{"compound": "pristine Ru(0001) against a methylated amorphous SiO2 model of SiOCH bearing 2.8 Si-CH3 and 1.4 OH groups per nm²", "system": "initial uptake of bis(ethylcyclopentadienyl)ruthenium with no inhibitor, at 10 Pa precursor", "method": "transition-state theory on optB88-vdW//r2SCAN+rVV10 (no better than guessing on published processes)", "remark": "r2SCAN+rVV10 missed its lab check on sticking probabilities; first steps on ideal surfaces, not a film's selectivity; one patch of a glass that a learned potential made; the limits are for a further step that takes 1 s or no time; the slab may have a lower form; this approach missed its lab check on selectivity; uptake on Ru(0001) may be too high; uptake on SiOCH may be too high", "lower bound on the uptake rate on Ru(0001) relative to that on SiOCH at 150 °C, as log10": 14.4, "upper bound on log10 of the uptake-rate ratio, Ru(0001) to SiOCH, at 150 °C": 18.1}
{"compound": "Al2O3/In0.5Ga0.5As(110)", "system": "Al atom (bonded to 4 O at 1.72 to 1.80 Å; 1.5 Å into the amorphous Al2O3 from the interface) in a stack", "method": "HSE06 ΔSCF", "remark": "atoms' shifts narrowly missed their lab check; one small model of the interface; the alloy is an ordered stand-in; the frozen core made Al's shifts 12% off in test molecules", "Al 2p XPS peak shift towards higher binding energy from the average position inside the amorphous Al2O3 [eV]": -0.71}
{"compound": "elementary step CHC* + * → CH* + C* on W(110)", "method": "rev-vdW-DF2", "carbon–carbon distance in the transition structure (bond being broken) [Å]": 2.01, "modulus of the imaginary harmonic frequency of the transition structure on a rigid slab [cm^-1]": 451, "net Bader charge on the adsorbate in the activated complex [e]": -1.75, "ZPE correction to the forward barrier [eV]": -0.07}
{"compound": "SiI2CH3(ads) → CH3(ads) + SiI2(ads) on PtSi(011) with Si termination, axes b < a < c", "method": "harmonic transition-state theory on RPBE//rev-vdW-DF2", "200 °C forward rate constant, log10(k/s⁻¹)": -2.8, "300 °C forward rate constant, log10(k/s⁻¹)": -0.1, "400 °C forward rate constant, log10(k/s⁻¹)": 1.9, "300 °C reverse rate constant per site at unit coverages, log10(k/s⁻¹)": -1.4}
{"compound": "a-In–Ga–Zn–O with cation ratio In:Ga:Zn = 1:3:2", "system": "O atom (bonded to 1 Ga and 2 Zn; 3.04 Å from the defect) at interstitial H (charge +1; as a hydroxyl; nearest metals Zn at 2.2 Å, Zn at 2.4 Å, Ga at 2.4 Å, Zn at 2.5 Å and Zn at 2.5 Å)", "method": "HSE06 on r2SCAN geometries", "remark": "such values missed their lab check; a learned potential made the glass", "nuclear quadrupole coupling constant C_Q of ¹⁷O [MHz]": 5.70}
{"compound": "diamond cubic Si", "system": "nearest-neighbor In_Si–In_Si pair, charge -1, spin 1/2, about D3d symmetry, nucleus: In with 3 Si at 2.51 Å and 1 In at 2.78 Å, part of the defect and with the most spin, mean of 2 alike", "method": "PBEsol on HSE06 geometries", "remark": "the isotropic part lacks core polarization", "A_iso(¹¹⁵In) [MHz]": 60.6, "¹¹⁵In dipolar hyperfine coupling T (A∥ = A_iso + 2T) [MHz]": 108}
{"compound": "gas-phase ligand-exchange reaction Ti(CH3)Cl3 + Si2H6 → TiH(CH3)Cl2 + SiH3SiH2Cl", "method": "PBE0-D3(BJ)//ωB97X-D3(BJ)", "remark": "not checked against measurements; the saddle lies below the separated products", "Δ‡H at 298 K (singlet PES, referenced to separated reactants) [kJ/mol]": 101.9}
{"compound": "InGaZnO4 quenched into the amorphous state at 270 K ps⁻¹", "system": "H on metal at an O vacancy holding two H (charge 0)", "method": "LAK on r2SCAN geometries", "remark": "such values missed their lab check, which had only other elements; a learned potential made the glass; some sites include a lasting rearrangement of the glass", "mean magnitude of the ²H quadrupolar coupling constant C_Q over 16 sites [MHz]": 0.072, "minimum magnitude of the ²H quadrupolar coupling constant C_Q over 16 sites [MHz]": 0.038, "²H C_Q magnitude (max. of 16 sites) [MHz]": 0.105, "1σ scatter of absolute ²H C_Q values over 16 sites [MHz]": 0.016, "size of the quadrupole coupling C_Q of ²H (mean over the 4 sites where it's bonded to 1 Ga and 1 Zn) [MHz]": 0.075, "size of the quadrupole coupling C_Q of ²H (mean over the 3 sites where it's bonded to 1 In and 1 Ga) [MHz]": 0.078}